Calculated properties

With r2SCAN+rVV10, we obtain for cubic LaPt$_{2}$(111) on top of orthorhombic InGaN$_{2}$(010) [wurtzite (10-10)] (remark: this method failed a lab check: work of separation) a work of separation of 2.78 J/m².